First-principles data

According to r2SCAN on HSE06 geometries, the N_B–V_B center in hexagonal BN (at the measured lattice, charge +1, spin 1, about C2v symmetry, nucleus: N with 1 N at 1.39 Å and 2 B at 1.47 to 1.48 Å, 1.39 Å from the atom with the most spin, mean of 2 alike) has a quadrupole coupling eQVzz/h of ¹⁴N of 3.83 MHz and a net spin on the atom (in its Voronoi cell) of 0.093 electrons.

According to r2SCAN on HSE06 geometries, vanadium on the silicon site in beta-Si₃N₄ (charge 0, spin 1/2, about Cs symmetry, nucleus: N with 2 Si at 1.72 Å and 1 V at 1.87 Å, 1.87 Å from the atom with the most spin) has a quadrupole coupling eQVzz/h of ¹⁴N of -1.58 MHz and a net spin on the atom (in its Voronoi cell) of 0.026 electrons.